formula, symmetry, system, theory, result
BiSb₃Te₆, #8, -, PET-OMAD-S+D3(BJ) (machine-learned potential), mean atomic volume 30 Å3/atom
anatase-type ZrO₂, -, "(110) slab, 4.2 Å film", DFT-PBE, ionization potential (IP) 5.0 eV